Simulation summary

HSE06, harmonic run on BiMg2O4 [C2/m, no. 12] finished: lowest zone-center optical phonon frequency (HSE06, imaginary shown as negative) = 63 cm^-1, highest Γ-point phonon frequency without LO-TO splitting (HSE06) = 600 cm^-1, lowest phonon frequency at cell-doubling wavevectors (HSE06, negative if imaginary) = 36 cm^-1, minimum phonon frequency ω_min from the HSE06 hybrid functional (negative if imaginary, otherwise 0) = 0 cm^-1, maximum phonon frequency (HSE06) = 630 cm^-1, average vibrational frequency calculated with the HSE06 hybrid functional = 330.4 cm^-1